* Si(111), with one H on each top Si atom, etch step (*Si)2SiF2 + HF(g) → (*Si)SiF3 + *SiH (HF breaking the Si-Si back bond; once the site has reacted with 1 HF), 1.15 nm² cell: transition-state theory on rev-vdW-DF2//r²SCAN+rVV10 (remark: r2SCAN+rVV10 missed its lab check on barriers) log10 of the pseudo-first-order rate constant in s⁻¹ per free site, from the gas at 1 Torr and 25 °C -12.8, log10 of the pseudo-first-order rate constant in s⁻¹ per free site, from the gas at 1 Torr and 250 °C -6.3, log10 of the pseudo-first-order rate constant in s⁻¹ per free site, from the gas at 1 Torr and 600 °C -2.7, log10 k_ads→TS (s⁻¹) at 25 °C, adsorbed state as reactant -7.2, log10 k_ads→TS (s⁻¹) at 250 °C, adsorbed state as reactant 0.7
* Mo(110)-(2×1) with 0.5 ML of O in threefold hollow sites, surface Mo atom (bonded to H, O and 10 Mo; 1.2 Å below the adsorbate-free surface's top heavy atom) beside reacted MeSH (split into CH3S (on Mo) and H (on Mo)), adsorbate coverage of 0.89 per nm²: PBEsol ΔSCF on r²SCAN+rVV10 geometries (remark: its lab check passed, but had no case like this; other products may be lower) BE(Mo 3d5/2) relative to the Fermi edge with single-line experimental calibration 228.01 eV, ΔBE(Mo 3d5/2) vs. the substrate peak 0.12 eV
* atomic F adsorbed on α-cristobalite SiO2(101) with 4.9 single silanols per nm², coverage 0.61 per nm², reacted: HF (with H from the surface, unbound): r²SCAN+rVV10 (remark: this method missed its lab check; other products may be lower) reactive adsorption energy from the gas (negative if exothermic) -1.18 eV
* amorphous form of Ga2O3, O atom (bonded to 4 Ga; to 3 Ga without the defect; 3.51 Å from the defect) at interstitial H (charge -1; as H on metal; nearest metals Ga at 1.6 Å, Ga at 2.3 Å, Ga at 2.6 Å, Ga at 2.7 Å and Ga at 3.1 Å): HSE06 on r²SCAN geometries (remark: such values missed their lab check; a learned potential made the glass; usually not the lowest form at this charge; includes a lasting rearrangement of the glass; the sign means little, as η is near 1) ¹⁷O quadrupole coupling C_Q (eQV_zz/h) -3.30 MHz
* bare wurtzite ZnO(10-10), reaction Zn(CH3COO)2* + 2 H* (on O) → Zn vacancy holding 2 H + Zn(CH3COO)2(g) at a top Zn atom (originally bonded to 3 O), 1.34 nm² cell: rev-vdW-DF2//r²SCAN+rVV10 (remark: not checked against measurements; a state may be metastable) desorption energy of the volatile etch product 3.13 eV
* Au6 cluster on Al(111), adsorption only, no surface reaction: r²SCAN+rVV10 (remark: this method missed its lab check; a larger cell may hold a lower, longer shape) energy of the heaped or upright form less the flat-lying form 0.41 eV
* zinc-blende AsIn, Rh replacing In (Rh_In), Δμ_i = 0 for all elements, relative to the elemental phases: rev-vdW-DF2 with HSE06 band edges (remark: a lower state may be missing; not checked against measurements) midgap formation energy 1.23 eV, preferred defect charge q with the electron chemical potential at mid-gap 1 e
* TiN (100), bare, reaction MoCl5 → MoCl4* + Cl* at a full inhibitor layer of butyltrihydroxysilane (bound by Si(nBu)(OH)3 → SiC4H11O3* + ½ H2; 5.6 per nm²), at a gas pressure of 10 Pa, in a 1.78 nm² simulation cell: transition-state theory on rev-vdW-DF2//r²SCAN+rVV10 (remark: not checked against measurements; a surface atom is drawn up, over an unknown barrier; from a constrained structure, not a true saddle; its electronic state is in doubt; the adsorbed precursor is ionized, so this holds only at about one per cell; the final products' energy is unknown; with estimated vibrations) log10 of the net rate per site in s⁻¹ at 250 °C, ignoring competing reactions -50.2, log10 of the net rate per site in s⁻¹ at 400 °C, ignoring competing reactions -39.5, log10 of the net rate per site in s⁻¹ at 550 °C, ignoring competing reactions -32.7
* CaF2 (space group Fm-3m, No. 225), F-H pair (F_i–H_i), energetically preferred configuration in each charge state: DFT-r2SCAN (remark: not checked against measurements) V_rel (q = +1, E_F = VBM) 13.6 Å^3, relaxation volume ΔV_rel of the +1 charge state, Fermi energy at the conduction band edge 24.4 Å^3
* InGaZnO4 quenched into the amorphous state at 270 K ps⁻¹, In atom (bonded to 5 O and 1 H; to 6 O without the defect; 2.05 Å from the defect) at an O vacancy holding two H (charge +2; as one H on metal and a hydroxyl; the missing O was bonded to 1 In, 1 Ga and 2 Zn; nearest metals Ga at 1.8 Å, In at 2.1 Å, Zn at 2.4 Å, Zn at 2.5 Å and In at 3.5 Å): HSE06 on r²SCAN geometries (remark: such values missed their lab check, which had only other elements; a learned potential made the glass) ¹¹⁵In quadrupolar coupling constant C_Q -83 MHz
* the reaction NHN* → NH* + N* on Mo/N-terminated β-Mo2N(001): optB88-vdW//rev-vdW-DF2 (remark: the same calculation in rev-vdW-DF2 missed its lab check) intrinsic activation energy of the surface step, from the adsorbed reactant 0.99 eV
* amorphous Si3N4 with 4.3 NH2 and 4.3 NH per nm², reaction [C2H3O2]* + Ru(dmbd)(CO)3 → [C2H3O2]Ru(dmbd)(CO)2* + CO (Ru(dmbd)(CO)3 = tricarbonyl(2,3-dimethylbutadiene)ruthenium) at a full inhibitor layer of acetic acid (bound by AcOH + NH2* → C2H3O2* + NH3; 4.3 per nm²), 1.16 nm² cell: HSE06-D3(BJ)//r²SCAN+rVV10 (remark: not checked against measurements; a spectator ligand has slipped on or left its metal; its edge-sharing tetrahedra may be unusually reactive; one patch of a glass that a learned potential made; the slab has a lower form) ΔE_r for non-interacting reactants going to non-interacting products 1.31 eV
* first transition state in the aqueous cleavage of the Si-H bond of Si(OSiH3)(SiH3)(OH)-H (a cluster model of silicon with oxygen) by HF, 3 further explicit waters, etchant at 1 mol/L, associative path; at this point: Si-F forms and 3 H transfers: B3LYP-D4/C-PCM Si–H_LG distance (LG: leaving group) 1.481 Å, imag. freq. (abs. value) 541 cm-1, forming Si–F bond distance 1.925 Å, attack angle relative to the bond to the leaving group 84 °
* CTa (space group Fm-3m, No. 225), Cu diffusion by exchange with a vacancy, substitutional on the Ta site, paired with V_Ta: DFT-r2SCAN (remark: not checked against measurements; activation energies built on it missed their lab check) 3D migration barrier 4.05 eV, highest transition-state energy among the impurity hops, referenced to the ground-state impurity–vacancy complex 0.22 eV
* the reaction CCHC(C)O* → CCHCO* + C* on Ru(10-15): r²SCAN+rVV10//rev-vdW-DF2 (remark: not checked against measurements) ΔE of reaction with adsorbates at infinite separation 0.11 eV
* Au (space group Fm-3m), free-standing 0.62 nm thick (100) film, 3 atomic layers, 300 K, current along [001]: RPBE on rescaled r²SCAN geometries (remark: not checked against measurements) ballistic conductance per unit width for a Fermi level shift of -0.2 eV 7.25 G₀/nm, ballistic conductance per unit width for a Fermi level shift of -0.1 eV 7.45 G₀/nm, ballistic conductance per unit width for a Fermi level shift of +0.1 eV 7.65 G₀/nm, ballistic conductance per unit width for a Fermi level shift of +0.2 eV 7.92 G₀/nm
* hydroxylated α-Al2O3(0001), with 15.3 bridging OH per nm², Al atom (bonded to C, and to 2 O of the surface) of intact adsorbed AlMe, coverage 0.73 per nm²: r²SCAN+rVV10 (remark: at best metastable, as a reacted form is lower; a bond of the surface opens) aluminum–carbon bond length 2.03 Å, Al–O bond length to the surface 2.05 Å, height z (z = 0 at the top heavy atom of the adsorbate-free surface) 1.8 Å
* Nb4 cluster on Cu(111), adsorption only, no surface reaction: RPBE (remark: the same calculation in r2SCAN+rVV10 missed its lab check) energy of the heaped or upright form less the flat-lying form 0.81 eV
* amorphous In2O3, In atom (bonded to 6 O; 3.66 Å from the defect) at an O vacancy (charge +2; the missing O was bonded to 3 In; nearest metals In at 2.5 Å, In at 2.7 Å, In at 2.8 Å, In at 2.9 Å and In at 3.6 Å): HSE06 on r²SCAN geometries (remark: such values missed their lab check, which had only other elements; a learned potential made the glass) ¹¹⁵In quadrupolar coupling constant C_Q 136 MHz
* amorphous indium gallium oxide with an atomic In:Ga ratio of 1:2, In atom (neighbours O at 2.08, 2.09, 2.21, 2.27, 2.27 and 2.41 Å; nearest metal Ga at 3.09 Å; 4.67 Å from the defect) at an O vacancy (charge +1; the missing O was bonded to 1 In and 2 Ga; nearest metals In at 2.1 Å, Ga at 2.3 Å, Ga at 2.4 Å, In at 3.1 Å and Ga at 3.5 Å): LAK on r²SCAN geometries (remark: not checked against measurements; a learned potential made the glass; the isotropic part lacks core polarization; this form is never the stable one in HSE06) isotropic hyperfine interaction with the indium-115 nucleus 68.7 MHz, ¹¹⁵In hyperfine interaction along the principal axis of weakest coupling 67.4 MHz, middle eigenvalue of the In-115 hyperfine matrix (ordered by magnitude) 68.1 MHz, ¹¹⁵In hyperfine interaction along the principal axis of strongest coupling 70.8 MHz
* cleavage of the AlCl(OH2)–Cl bond in gas-phase AlCl2(OH2): PBE0-D3(BJ)//ωB97X-D3(BJ) (remark: not checked against measurements) BDE at 0 K 3.60 eV
* amorphous gallium zinc oxide with an atomic Ga:Zn ratio of 1:1, Zn atom (bonded to 5 O; 3.71 Å from the defect) at interstitial H (charge -1; as a hydroxyl; nearest metals Ga at 2.4 Å, Ga at 2.5 Å, Zn at 2.5 Å, Ga at 2.7 Å and Ga at 2.9 Å): DFT-r2SCAN (remark: such values missed their lab check; a learned potential made the glass; metals trap two of the electrons, and in HSE06 such forms are almost never as stable as charge +1; includes a lasting rearrangement of the glass) QCC C_Q for Zn-67 13.3 MHz, electric field gradient asymmetry parameter 0.79
* CuAl2 (space group I4/mcm), Ta on Cu's site: PBEsol + defect scattering theory (remark: not checked against measurements) isotropic average of the dilute-limit defect resistivity per at.% 18.2 μΩ cm per at.%
* tetragonal BaO3Ti (space group P4mm, No. 99), Cl replacing O (Cl_O), 1b site, CN = 2 (Ti), d_avg = 2.05 Å: DD-RSH-CAM (remark: the perfect host is probably unstable at 0 K; this method missed its lab check on levels) zero-phonon line for hole capture in charge state 0 3.48 eV, reorganisation energy λ for hole capture by a centre of charge 0 0.88 eV, avg. phonon energy (h⁺ capture at q = 0) 81 meV, Huang–Rhys factor S (lower bound, hole capture, q = 0) 10.9, classical hole capture barrier (q = 0) 1.90 eV, PL band maximum ħω_max for radiative capture of a VBM hole in charge state 0 2.59 eV
* the aqueous cleavage of the Si-O bond of Si(OH)F2-OSiH3 (a cluster model of SiO2) by H3PO4, 3 further explicit waters, etchant at 1 mol/L, associative path: ωB97M-V/C-PCM//B3LYP-D4 (remark: this method missed its lab check; in ωB97M-V/SMD it lies below a neighboring minimum, so is no barrier from that side) G(TS2) − G(separated reactants) for H transfer at 25 °C 48.1 kJ/mol
* F loss from MoFCl4⁺ to give MoCl4⁺ in the gas phase: ωB97M-V//ωB97X-D3(BJ) (remark: not checked against measurements) 0 K dissociation energy 2.63 eV
* GaCl3/m-HfO2(-111) adsorption system, fluorinated surface with 18.3 fluorine atoms/nm², intact molecule, surface coverage 0.76 nm^-2: RPBE-D3//r²SCAN+rVV10 (remark: not checked against measurements; counts from the monomer, though the vapour can be largely dimers; the surface is metastable, as it has a lower form; a bond of the surface opens) E_slab+ads − E_slab − E_ads,free -0.46 eV
* free-standing (001)-cut slab of Pbca TiO2 (brookite) containing 6 layers of metal atoms, Miller indices refer to a 9.2 × 5.4 × 5.1 Å cell, 1 O per 50 Å² cell on each surface replaced by 2 F each: one-shot HSE06 on r²SCAN+rVV10 orbitals and geometries (remark: not checked against measurements; one-shot gaps come out too wide in this compound; the k-mesh can miss a band edge) depth of the conduction band minimum below the vacuum level, averaged over both faces 4.21 eV, calculated E_gap (counting any surface states) 4.24 eV
* O-vacancy defect near the SiO2/Si(001) interface, structure 2, 2-coordinated site (all Si) in amorphous SiO2, 5.2 Å away from interface 1: HISS (remark: one site in one model; the same calculation in HSE06 missed its lab check) defect effective U parameter centered on charge state +1 -2.10 eV
* P in place of one Ti atom 0.8 Å below the Si/Ti-terminated TiSi(210) surface, axes b < c < a, P relaxes off the site: r²SCAN+rVV10 on rescaled rev-vdW-DF2 geometries (remark: the same calculation in rev-vdW-DF2 missed its lab check on pure metals) P-on-Ti defect formation energy E_f (chemical potentials: gas-phase PH3 − 3/2 H2 for P, elemental solid for Ti) 2.63 eV, E_seg (vs. equivalent site 5.1 Å deep, negative when this site is preferred) -1.09 eV
* [VOF(H2O)4]⁺ dissolved in water, spin-1/2, in a distorted octahedral environment: B3LYP-D4/C-PCM with no outer waters highest harmonic frequency 3831 cm-1
* Cl loss from TaNCl2* to give TaNCl* and Cl* on the N-terminated (10-11) facet of epsilon-TaN: harmonic transition-state theory on r²SCAN+rVV10//rev-vdW-DF2 (remark: the same calculation in rev-vdW-DF2 missed its lab check on barriers; no saddle, as the path falls straight to the products) decadic logarithm of the forward rate coefficient in s⁻¹ at 200 °C 8.2, decadic logarithm of the forward rate coefficient in s⁻¹ at 300 °C 9.0, decadic logarithm of the forward rate coefficient in s⁻¹ at 400 °C 9.5, 300 °C reverse rate constant per site at unit coverages, log10(k/s⁻¹) 7.9